Calculated properties

According to transition-state theory on ωB97M-V//r²SCAN+rVV10, the etch step (*O)SiF3 + HF(g) + NH3(g) → *OH + NH3(g) + SiF4(g) (HF breaking the last Si-O back bond, with NH3 as the proton's relay; once the site has reacted with 1 HF) on OH-terminated α-quartz SiO2(0001) (9.7 geminal silanols/nm²) (1.44 nm² cell) (remark: r2SCAN+rVV10 missed its lab check on barriers; a barrierless path may exist; a lower path may exist; the products lie above the transition state) has a log10(k/s⁻¹) from an intermediate at 25 °C of -6.6, a log10(k/s⁻¹) from an intermediate at 250 °C of 2.3 and a log10(k/s⁻¹) from an intermediate at 600 °C of 7.0.